| crystal | space group | theory | transport spin polarization (negative if minority spins dominate) [%] | v<sub>F</sub> (rms) [10⁵ m/s] | smallest principal plasma frequency [eV] | resistivity–MFP product [10⁻¹⁶ Ω m²] | resistivity–mean free path product along the most favorable axis [10⁻¹⁶ Ω m²] | ρλ along the worst axis [10⁻¹⁶ Ω m²] |
|---|---|---|---|---|---|---|---|---|
| RbBiO<sub>3</sub> (rubidium bismuth oxide) | Pm-3m | r2SCAN+rVV10 | 0.00 | 2.66 | 2.49 | 33.0 | 33.0 | 33.0 |